1. tetragonal Sr2ZnIn (No. 123): r2SCAN meta-GGA mean Bader basin volume (Sr) 22.0 Å³, mean Bader basin volume (Zn) 36.8 Å³, mean Bader basin volume (In) 44.8 Å³
2. trigonal Nb6C5 (No. 151): r2SCAN meta-GGA mean Bader basin volume (Nb) 12.7 Å³, mean Bader basin volume (C) 11.7 Å³
3. orthorhombic HfNiIr (No. 63): r2SCAN meta-GGA mean Bader basin volume (Hf) 11.9 Å³, mean Bader basin volume (Ni) 12.4 Å³, mean Bader basin volume (Ir) 20.2 Å³
4. tetragonal Sr3Au (No. 123): r2SCAN meta-GGA mean Bader basin volume (Sr) 38.6 Å³, mean Bader basin volume (Au) 45.7 Å³
5. C13H12CrO5 (P-1): r²SCAN+rVV10 mean Bader basin volume (Cr) 8.9 Å³, mean Bader basin volume (H) 6.3 Å³, mean Bader basin volume (C) 9.4 Å³, mean Bader basin volume (O) 17.0 Å³
6. MnCo5 (Cmmm): r2SCAN meta-GGA mean Bader basin volume (Mn) 10.5 Å³, mean Bader basin volume (Co) 11.5 Å³
7. Cs3Bi(AsO4)2 (P-3m1): r2SCAN meta-GGA mean Bader basin volume (Cs) 34.3 Å³, mean Bader basin volume (Bi) 17.4 Å³, mean Bader basin volume (As) 7.7 Å³, mean Bader basin volume (O) 17.5 Å³
8. Sc5Rh6In (Immm): r2SCAN meta-GGA mean Bader basin volume (Sc) 10.0 Å³, mean Bader basin volume (Rh) 21.8 Å³, mean Bader basin volume (In) 16.5 Å³
9. orthorhombic Co3IrPt4 (No. 51): r2SCAN meta-GGA mean Bader basin volume (Co) 10.0 Å³, mean Bader basin volume (Ir) 15.2 Å³, mean Bader basin volume (Pt) 16.4 Å³
10. hexagonal C9H14AgN5S3 (No. 176): r²SCAN+rVV10 mean Bader basin volume (Ag) 19.6 Å³, mean Bader basin volume (C) 8.6 Å³, mean Bader basin volume (N) 14.6 Å³, mean Bader basin volume (H) 4.7 Å³, mean Bader basin volume (S) 25.4 Å³
11. orthorhombic K2NaAlBi2 (No. 72): r²SCAN+rVV10 mean Bader basin volume (K) 25.2 Å³, mean Bader basin volume (Na) 10.7 Å³, mean Bader basin volume (Al) 14.5 Å³, mean Bader basin volume (Bi) 63.1 Å³
12. YPd3O6 (Cmmm): r2SCAN meta-GGA mean Bader basin volume (Y) 12.0 Å³, mean Bader basin volume (Pd) 13.9 Å³, mean Bader basin volume (O) 11.1 Å³